Computed values

Crystal & Case & Functional & Remark & Result \\
\hline
Al on Ga's site with added F near the interface of amorphous Al2O3 on amorphous InGaZnO4 & 2.2 Å into the amorphous InGaZnO4 from interface 1 & TASK & one site in one model; one charge is only metastable; the glass itself may hold the carrier; involves a charge at which the stack's own anions bond to each other; an unsure charge correction; the same calculation in HSE06 missed its lab check & transition level above valence band of amorphous InGaZnO4 (+1/-1) -0.27 eV \\
C replacing O, plus added H, near the interface of an amorphous SiO2 layer on amorphous InGaZnO4 & in the amorphous InGaZnO4, 2.2 Å away from interface 2 & r²SCAN & one site in one model; one charge is only metastable; the passivant doesn't stay bonded at the defect; includes a wider rearrangement of the stack; an unsure charge correction; the same calculation in HSE06 missed its lab check & transition level above valence band of amorphous InGaZnO4 (+5/+4) 3.08 eV \\
interstitial oxygen near the interface between amorphous HfO2 and the underlying amorphous InGaZnO4 & 6.1 Å into the amorphous InGaZnO4 from interface 1, bonded to 1 In + 1 O + 1 Zn at charge 0, bonded to 3 Ga + 1 In at charge -2 & TASK & one site in one model; a metastable level in HSE06; the same calculation in HSE06 missed its lab check & transition level above valence band of amorphous InGaZnO4 (0/-1) 1.47 eV \\